crystal  case  functional  remark  result
the aqueous cleavage of the Zr-N bond of ZrF3-NH2 (a cluster model of the oxidised surface of a nitride of Zr) by HCl  3 further explicit waters, etchant at 1 mol/L, its parts already together, a path on which the metal first binds the new group  ωB97M-V/SMD//B3LYP-D4  this method missed its lab check; includes the metal's uptake of water; the metal may hold too few waters  ΔG of the reactant complex vs. separated reactants (25 °C) -172.6 kJ/mol; G(TS1) − G(separated reactants) for Zr–Cl formation at 25 °C -144.2 kJ/mol; relative free energy of the pre-cleavage intermediate carrying a new non-aqua ligand on the metal (25 °C, sum of isolated reactants set to zero) -166.4 kJ/mol; ΔG(TS2, Zr–N cleavage + H transfer) vs. separated reactants at 25 °C -126.9 kJ/mol; ΔG(separated reactants → product complex) at 25 °C -181.5 kJ/mol
aqueous reaction of the H₂PO₄⁻ ion with Ti(OH)₃-NHTi(OH)₃ (a model cluster for the oxidised surface of titanium nitride) that breaks the Ti–N bond  3 added explicit waters, c(etchant) = 1 mol/L, via initial addition of the new group to the metal  ωB97M-V/C-PCM//B3LYP-D4  this method missed its lab check; includes the metal's uptake of water; the metal may hold too few waters; forms with a further bridge, which can be much lower, were left out  ΔG of the reactant complex vs. separated reactants (25 °C) -46.3 kJ/mol; G(TS1) − G(separated reactants) for Ti–O formation at 25 °C -32.4 kJ/mol; relative free energy ΔG of IM1 at 25 °C (bond still intact, new ligand other than water at the metal centre, separated reactants taken as zero) -90.6 kJ/mol; Gibbs free energy of TS2 (Ti–O bond formation) relative to the separated reactants at 25 °C -50.7 kJ/mol; G_rel of intermediate 2 after coordination of a new non-water ligand to the metal and before bond cleavage (25 °C, reference: separated reactants) -87.6 kJ/mol; free energy of the third transition state (Ti-N bond breaking) with respect to the isolated reactants at 25 °C -59.1 kJ/mol